First-principles data

reaction Mo(N(CH3)2)4* + H* → Mo(N(CH3)2)3* + HN(CH3)2* on Mo(321)
functional: harmonic transition-state theory on rev-vdW-DF2
remark: this method missed its lab check on barriers; the barrier may be far too high, as the path may not begin at the reactant's lowest pose; only an estimate, as no saddle converged; further bonds break past the saddle
lg(k$_{f}$/s⁻¹) at 200 °C, site-normalised, unit coverages: 3.6
lg(k$_{f}$/s⁻¹) at 300 °C, site-normalised, unit coverages: 5.2
lg(k$_{f}$/s⁻¹) at 400 °C, site-normalised, unit coverages: 6.3
log10 of the reverse rate constant in s⁻¹ at 300 °C, per site at unit coverages: -3.6

Rh(211): cyclo[C(CH$_{2}$CH$_{3}$)CH$_{2}$CH$_{2}$CH$_{2}$CH]* → cyclo[C(CH$_{2}$CH$_{3}$)CH$_{2}$CH$_{2}$CHCH]* + H*
functional: harmonic transition-state theory on optB88-vdW//rev-vdW-DF2
remark: the same calculation in rev-vdW-DF2 missed its lab check on barriers
log10 of the forward rate coefficient in s⁻¹ at 200 °C: 10.2
log10 of the forward rate coefficient in s⁻¹ at 300 °C: 10.7
log10 of the forward rate coefficient in s⁻¹ at 400 °C: 11.1
log10 of the reverse rate constant in s⁻¹ at 300 °C, per site at unit coverages: 7.1
base-10 logarithm of the reactive sticking coefficient at 300 °C: 0.0

dissociation of adsorbed MoI$_{4}$ into adsorbed MoI$_{3}$ and I on Mo/Si-terminated tetragonal MoSi$_{2}$(110)
functional: harmonic transition-state theory on optB88-vdW//rev-vdW-DF2
remark: the same calculation in rev-vdW-DF2 missed its lab check on barriers; the saddle has no imaginary mode on a rigid slab
log10 of the forward rate coefficient in s⁻¹ at 200 °C: 8.1
log10 of the forward rate coefficient in s⁻¹ at 300 °C: 8.9
log10 of the forward rate coefficient in s⁻¹ at 400 °C: 9.5
log10 of the reverse rate constant in s⁻¹ at 300 °C, per site at unit coverages: 10.6
base-10 logarithm of the reactive sticking coefficient at 300 °C: 0.0

reaction Ru(dmpd)2* → Ru(CH3C(CH)CHC(CH2)CH3)(dmpd)* + H* on Ru(0001) precovered with 3.8 NH per nm², 1.59 nm² cell, dmpd: 2,4-dimethylpentadienyl
functional: harmonic transition-state theory on r²SCAN+rVV10//rev-vdW-DF2
remark: the same calculation in rev-vdW-DF2 missed its lab check on clean surfaces' barriers; the barrier may be too low, as DFT didn't follow the whole path; may be too fast, as any rise to the separated fragments isn't counted
log10 of the forward rate coefficient in s⁻¹ at 200 °C: 13.0
log10 of the forward rate coefficient in s⁻¹ at 300 °C: 13.0
log10 of the forward rate coefficient in s⁻¹ at 400 °C: 13.0

dissociation of adsorbed CH$_{3}$CH$_{2}$CH$_{2}$CH$_{2}$ into adsorbed CH$_{3}$CH$_{2}$CHCH$_{2}$ and H on Ir(111)
functional: harmonic transition-state theory on r²SCAN+rVV10//rev-vdW-DF2
remark: the same calculation in rev-vdW-DF2 missed its lab check on barriers
log10 of the forward rate coefficient in s⁻¹ at 200 °C: 9.5
log10 of the forward rate coefficient in s⁻¹ at 300 °C: 10.1
log10 of the forward rate coefficient in s⁻¹ at 400 °C: 10.6
log10 of the reverse rate constant in s⁻¹ at 300 °C, per site at unit coverages: 6.8

reaction Al(C2H5)2(dmap)* → Al(C2H5)(dmap)* + C2H5* on Al-terminated θ-CuAl2(001), dmap: 1-dimethylamino-2-propoxide
functional: harmonic transition-state theory on RPBE//rev-vdW-DF2
remark: the barrier may be far too high, as the path may not begin at the reactant's lowest pose
log10 of the forward rate coefficient in s⁻¹ at 200 °C: 4.2
log10 of the forward rate coefficient in s⁻¹ at 300 °C: 5.7
log10 of the forward rate coefficient in s⁻¹ at 400 °C: 6.8
log10 of the reverse rate constant in s⁻¹ at 300 °C, per site at unit coverages: 0.2
base-10 logarithm of the reactive sticking coefficient at 300 °C: -12.5

reaction H2* + F* → HF* + H* on Si-terminated C54-TiSi2(111)
functional: harmonic transition-state theory on optB88-vdW//rev-vdW-DF2
remark: the same calculation in rev-vdW-DF2 missed its lab check on barriers; DFT didn't follow the whole path
lg(k$_{f}$/s⁻¹) at 200 °C, site-normalised, unit coverages: -3.3
lg(k$_{f}$/s⁻¹) at 300 °C, site-normalised, unit coverages: -1.2
lg(k$_{f}$/s⁻¹) at 400 °C, site-normalised, unit coverages: 0.3
log10 of the reverse rate constant in s⁻¹ at 300 °C, per site at unit coverages: 8.6